Simulation summary

Compound	Symmetry	Case	Method	Remark	Axial ⁹¹Zr hyperfine coupling b (A∥ = a + 2b) [MHz]
monoclinic ZrO2	P21/c	Al on Zr's site next to Y on Zr's site, charge -1, spin 1/2, about C1 symmetry, nucleus: Zr with 7 O at 2.05 to 2.28 Å, 6.76 Å from the atom with the most spin	PBEsol on HSE06 geometries	this charge is never the stable one; the isotropic part lacks core polarization	-0.41
ordered Hf0.5Zr0.5O2	No. 7	fluorine–scandium complex (F(O)–Sc(Hf)), polar orthorhombic phase, Hf and Zr in alternate (001) planes, charge -1, spin 1/2, on the O site with 2 Hf and 1 Zr at a mean 2.11 Å, about C1 symmetry, nucleus: Zr with 7 O at 2.06 to 2.26 Å, 3.52 Å from the atom with the most spin	r2SCAN on HSE06 geometries	hardly checked against measurements for such a metal; the orbital term is left out, and may be large; the isotropic part lacks core polarization; in a test radical the isotropic part was over 25% off the all-electron value	1.22